hexagonal Ge1 Sr1 Zn1 (P6$_{3}$/mmc, #194) | r²SCAN | density: 5.11 g cm⁻³ | energy above the convex hull of competing phases: -82 meV per atom | atomisation energy per atom: 3.01 eV per atom | DOS at E$_{F}$: 0.14 per eV per atom
monoclinic Ba8 C8 F16 Mo1 O24 Zn7 (Pm, #6) | r²SCAN | density: 5.02 g cm⁻³ | energy above the convex hull of competing phases: 63 meV per atom | atomisation energy per atom: 5.26 eV per atom
Sc3PdSi3 (Pnma) | r²SCAN (remark: the magnetic order is undecided) | net magnetization: 0.03 μ_B/atom
orthorhombic Co1 Cu8 Ho8 Pb7 (Fmm2, #42) | GGA-PBEsol (remark: 4f levels left out) | theoretical E$_{g}$: 0.00 eV
tetragonal Ga1 Ge1 Mn1 (P4/nmm, #129), (111)-oriented surface | RPBE | ΔE$_{ads}$ of undissociated N$_{2}$ at the RPBE level: -0.21 eV
orthorhombic As1 Mn3 (Cmcm, #63) | r²SCAN | enthalpy of formation: -0.28 eV per atom
tetragonal O48 Sn15 Sr16 Zr1 (I4/m, #87) | HSE | volume per atom: 13.2 Å3/atom
La2Sn2O7 (Fd-3m), (100) surface | r²SCAN+rVV10 | semilocal ionization energy: 4.77 eV | semi-local DFT electron affinity (EA): 1.21 eV